Task: estimate the RPBE result for diffusion of the Si self-interstitial along the coincidence interface of C54 TiSi2(001) with Ti-terminated TiN(111) (TiN strained -3.1% and -3.6% to fit a 7:19 ratio of surface cells at 4.2° rotation, in the setting with a shortest and c longest) (remark: the same calculation in r2SCAN missed its lab check; an idealized interface; the host has moments that may be an artifact; not relaxed in its magnetic state; the interface was relaxed in a higher electronic state).
Answer: E_seg relative to the same defect in bulk TiSi₂ (negative = bound) -2.34 eV

Q: What does PBEsol give for diffusion of the interstitial C along the (101) twin boundary in C54 TiSi2 (with a the shortest axis and c the longest) (remark: not checked against measurements)?
A: The E_seg relative to the same defect in bulk TiSi₂ (negative = bound) is -0.96 eV.